Calculated properties

Formula  Case  Functional  Remark  Result
a-SiO$_{2}$ (normal density, bond-switching model)  reaction Si-O + HF → Si-F + H-O of one molecule with one Si-O bond, pre-reaction complex at a representative 1.63 Å Si–O bond, attacked Si coordinated by 4 O, leaving O by 2 Si at 130° to that bond  r²SCAN+rVV10  the glass is a bond-switching model  atoms-in-molecules (AIM) charge on the Si undergoing attack 3.27 e; leaving O Bader charge -1.63 e; atoms-in-molecules (AIM) net charge of the molecule's fluorine -0.80 e; atoms-in-molecules (AIM) net charge of the transferred hydrogen 0.76 e
hydrogenated amorphous SiCN with 39 atomic percent hydrogen (simulated as Si$_{36}$N$_{22}$C$_{28}$H$_{54}$)  reaction Si-N + H2 → Si-H + H-N of one molecule with one Si-N bond, at one 1.77 Å bond picked as typical, with the attacked Si bonded to 1 N and 3 C, and the leaving N to 3 Si at angles of 113° and 119° to the bond, in the product  r²SCAN+rVV10  the glass is a bond-switching model  atoms-in-molecules (AIM) charge on the Si undergoing attack 2.74 e; leaving N Bader charge -1.97 e; Bader charge of the molecule's attacking hydrogen -0.67 e; atoms-in-molecules (AIM) net charge of the transferred hydrogen 0.42 e
amorphous porous organosilicate (SiCOH) with a 2:3 molar ratio of methyl groups to silicon (Si$_{27}$C$_{18}$O$_{45}$H$_{54}$ structural model)  reaction Si-CH3 + HCl → Si-Cl + CH4 of one molecule with one Si-CH3 bond, at one 1.84 Å bond picked for a low transition state, with the attacked Si bonded to O at 1.61, O at 1.63, O at 1.63 and C at 1.84 Å, and the leaving C to 3 H and 1 Si at angles of 111°, 111° and 112° to the bond, before the molecule comes  r²SCAN+rVV10  the glass is a bond-switching model  atoms-in-molecules (AIM) charge on the Si undergoing attack 3.16 e; leaving C Bader charge -0.78 e
a-SiC:H with 42 at.% H (modeled as Si$_{40}$C$_{44}$H$_{60}$)  reaction Si-CH3 + H2O → Si-OH + CH4 of one molecule with one Si-CH3 bond, at one 1.88 Å bond picked for a low transition state, with the attacked Si bonded to 2 C and 2 Si, and the leaving C to 3 H and 1 Si at angles of 108°, 109° and 114° to the bond, with the molecule beside it, before it reacts  r²SCAN+rVV10  the glass is a bond-switching model  atoms-in-molecules (AIM) charge on the Si undergoing attack 1.69 e; leaving C Bader charge -0.72 e; atoms-in-molecules (AIM) net charge of the molecule's oxygen -1.25 e; atoms-in-molecules (AIM) net charge of the transferred hydrogen 0.62 e
amorphous Si$_{2}$N$_{2}$O network  reaction Si-N + H2O → Si-OH + H-N of one molecule with one Si-N bond, molecule adsorbed but not yet reacted at one 1.75 Å bond chosen as representative, with 4 N around the target Si and 3 Si around the leaving N, at 109° and 121° to the bond  r²SCAN+rVV10  a learned potential made the glass  atoms-in-molecules (AIM) charge on the Si undergoing attack 3.07 e; leaving N Bader charge -2.27 e; atoms-in-molecules (AIM) net charge of the molecule's oxygen -1.28 e; atoms-in-molecules (AIM) net charge of the transferred hydrogen 0.61 e
Si$_{36}$F$_{8}$O$_{68}$ model of FSG (SiOF) containing 7 atom % F  reaction Si-O + HF → Si-F + H-O of one molecule with one Si-O bond, before the reactant molecule is introduced, at a 1.63 Å bond chosen as representative, target Si bound to 4 O, leaving-group O shared by 2 Si with a bridging angle of 130°  r²SCAN+rVV10  the glass is a bond-switching model  atoms-in-molecules (AIM) charge on the Si undergoing attack 3.27 e; leaving O Bader charge -1.63 e
amorphous SiBCN containing 8 atomic percent hydrogen (modeled as Si$_{28}$B$_{24}$N$_{54}$C$_{8}$H$_{10}$)  reaction Si-C + NH3 → Si-NH2 + H-C of one molecule with one Si-C bond, final state, single site selected for low E$_{TS}$, initially d(Si–C) = 1.93 Å, attacked Si bonded to 3 N + 1 C, leaving C to 2 B + 2 Si at θ = 95°, 112°, 129° from this bond  r²SCAN+rVV10  the glass is a bond-switching model  atoms-in-molecules (AIM) charge on the Si undergoing attack 3.06 e; leaving C Bader charge -1.96 e; atoms-in-molecules (AIM) net charge of the molecule's nitrogen -1.63 e; atoms-in-molecules (AIM) net charge of the transferred hydrogen -0.01 e
amorphous organosilicate dielectric (SiCOH) containing one -CH3 group per silicon atom (simulated as Si$_{22}$C$_{22}$O$_{33}$H$_{66}$)  reaction Si-CH3 + H2O → Si-OH + CH4 of one molecule with one Si-CH3 bond, transition structure for one typical scissile bond (originally 1.84 Å), attack at Si bearing 3 O and 1 C, leaving-group C attached to 3 H and 1 Si at 111°, 111° and 111° to the intact bond  r²SCAN+rVV10  the glass is a bond-switching model  atoms-in-molecules (AIM) charge on the Si undergoing attack 3.20 e; leaving C Bader charge -0.65 e; atoms-in-molecules (AIM) net charge of the molecule's oxygen -1.39 e; atoms-in-molecules (AIM) net charge of the transferred hydrogen 0.54 e
amorphous SiN:H containing 20 at.% hydrogen (modeled as Si$_{44}$N$_{62}$H$_{26}$)  reaction Si-H + CH3OH → Si-OCH3 + H2 of one molecule with one Si-H bond, at one 1.47 Å bond picked as typical, with the attacked Si bonded to H at 1.47, N at 1.69, N at 1.70 and N at 1.71 Å, and the leaving H to 1 Si, before the molecule comes  r²SCAN+rVV10  the glass is a bond-switching model  atoms-in-molecules (AIM) charge on the Si undergoing attack 3.02 e; leaving H Bader charge -0.68 e
silicon-rich a-SiN:H ([H] = 13 at.%, cell composition Si$_{52}$N$_{56}$H$_{16}$)  reaction Si-N + H2O → Si-OH + H-N of one molecule with one Si-N bond, TS, one representative scissile bond (originally 1.71 Å), attacked Si centre bound to 4 N, leaving-group N bound to 3 Si at 105° and 117° to the scissile bond  r²SCAN+rVV10  the glass is a bond-switching model; the attacked bond doesn't fully break  atoms-in-molecules (AIM) charge on the Si undergoing attack 3.11 e; leaving N Bader charge -2.18 e; atoms-in-molecules (AIM) net charge of the molecule's oxygen -1.36 e; atoms-in-molecules (AIM) net charge of the transferred hydrogen 0.56 e